1. monoclinic TaTi₅O₁₂ [C2/m], nitrogen at the oxygen position (NO) (site 2 of 5), 1 in 24: GGA-PBEsol electronic density of states near the Fermi level (within about 0.4 eV) 0.386 states/eV per atom